## an isolated pair of neutral F and Sr atoms, lowest electronic state found, spin-unrestricted
scalar-relativistic r²SCAN results
S² expectation value at an internuclear distance of 0.45 Å: 0.76
S² expectation value at an internuclear distance of 0.5 Å: 0.76
S² expectation value at an internuclear distance of 0.6 Å: 0.76
S² expectation value at an internuclear distance of 0.7 Å: 0.76
S² expectation value at an internuclear distance of 0.8 Å: 0.76
S² expectation value at an internuclear distance of 0.9 Å: 0.76

## two-atom system of uncharged K and Pt in free space, lowest electronic state found, unrestricted calculation
scalar-relativistic r²SCAN results
S² expectation value at an internuclear distance of 2.2 Å: 0.75

## an isolated pair of neutral W and Hg atoms, lowest electronic state found, spin-unrestricted
scalar-relativistic r²SCAN results
S² expectation value at an internuclear distance of 0.45 Å: 0.00
S² expectation value at an internuclear distance of 0.5 Å: 2.01
S² expectation value at an internuclear distance of 0.6 Å: 2.01
S² expectation value at an internuclear distance of 0.7 Å: 2.30
S² expectation value at an internuclear distance of 0.8 Å: 6.01
S² expectation value at an internuclear distance of 0.9 Å: 6.01

## two-atom system of uncharged F and Cr in free space, lowest electronic state found, unrestricted calculation
scalar-relativistic r²SCAN results
S² expectation value at an internuclear distance of 0.9 Å: 0.76
S² expectation value at an internuclear distance of 1 Å: 0.76
S² expectation value at an internuclear distance of 1.1 Å: 8.75
S² expectation value at an internuclear distance of 1.2 Å: 8.76
S² expectation value at an internuclear distance of 1.3 Å: 8.76
S² expectation value at an internuclear distance of 1.4 Å: 8.76

## two-atom system of uncharged Be and Ta in free space, lowest electronic state found, unrestricted calculation
scalar-relativistic r²SCAN results
S² expectation value at an internuclear distance of 0.45 Å: 0.76
S² expectation value at an internuclear distance of 0.5 Å: 0.76
S² expectation value at an internuclear distance of 0.6 Å: 0.76
S² expectation value at an internuclear distance of 0.7 Å: 0.76
S² expectation value at an internuclear distance of 0.8 Å: 0.77
S² expectation value at an internuclear distance of 0.9 Å: 0.77

## two-atom system of uncharged C and Ar in free space, lowest electronic state found, unrestricted calculation
scalar-relativistic r²SCAN results
S² expectation value at an internuclear distance of 1.4 Å: 2.02
S² expectation value at an internuclear distance of 1.5 Å: 2.02
S² expectation value at an internuclear distance of 1.6 Å: 2.02
S² expectation value at an internuclear distance of 1.8 Å: 2.02
S² expectation value at an internuclear distance of 2 Å: 2.01
S² expectation value at an internuclear distance of 2.2 Å: 2.01

## two-atom system of uncharged Ni and I in free space, lowest electronic state found, unrestricted calculation
scalar-relativistic r²SCAN results
S² expectation value at an internuclear distance of 0.7 Å: 0.76
S² expectation value at an internuclear distance of 0.8 Å: 0.75
S² expectation value at an internuclear distance of 0.9 Å: 0.76
S² expectation value at an internuclear distance of 1 Å: 0.76
S² expectation value at an internuclear distance of 1.1 Å: 0.76
S² expectation value at an internuclear distance of 1.2 Å: 0.75

## two-atom system of uncharged Cd and I in free space, lowest electronic state found, unrestricted calculation
scalar-relativistic r²SCAN results
S² expectation value at an internuclear distance of 1.4 Å: 0.75
S² expectation value at an internuclear distance of 1.5 Å: 0.75
S² expectation value at an internuclear distance of 1.6 Å: 0.75
S² expectation value at an internuclear distance of 1.8 Å: 0.75
S² expectation value at an internuclear distance of 2 Å: 0.75
S² expectation value at an internuclear distance of 2.2 Å: 0.75